Computed values

[EAM (force field)] Al4Cu2Fe (101) [I4/mmm, No. 139], 3.8 Å film: surface energy γ = 1.25 J/m2
[r2SCAN+SOC] CuHfSc2 [P4/mmm, No. 123]: D(E) averaged from about 0.2 eV below to about 0.2 eV above E_F = 1.008 states/eV per atom, ⟨v_F⟩ = 2.618 10⁵ m/s